ScTi2N2 [No. 71] | r²SCAN | bulk modulus 181 GPa
MgO [Fm-3m] | r2SCAN+U+rVV10 | bulk modulus 170 GPa; vs experimental value: bulk modulus = 159.9 GPa
Mg5SeS4 [C2/m] | r²SCAN | bulk modulus 76 GPa
Nb6AlSn [No. 200] | r²SCAN | bulk modulus 166 GPa
Li4YAs2 [No. 166] | GGA-PBEsol | bulk modulus 52 GPa
ZnCl2 [No. 122] | r²SCAN | bulk modulus 10 GPa; vs experimental value: ZnCl2 (low-pressure phase): bulk modulus = 15.1 GPa
Ti3CSe [Cmcm] | r²SCAN | bulk modulus 154 GPa
Hf5Sn3 [No. 193] | r2SCAN+rVV10 | bulk modulus 125 GPa
In2AlAs3 [No. 44] | r2SCAN+rVV10 | bulk modulus 66 GPa
CsNdZnTe3 [No. 63] | r²SCAN | bulk modulus 19 GPa
In2O(PO4) [No. 2] | r2SCAN+rVV10 | bulk modulus 103 GPa
K3Cu3P2 [No. 166] | r2SCAN+rVV10 | bulk modulus 33 GPa
As4Se5 [No. 4] | r2SCAN+rVV10 | bulk modulus 12 GPa
Ca4Mg3In [No. 166] | r²SCAN | bulk modulus 29 GPa
LaZrSbO6 [No. 149] | r²SCAN | bulk modulus 137 GPa
Suzuki-type Li6MgBr8 [No. 225] | r²SCAN | bulk modulus 25 GPa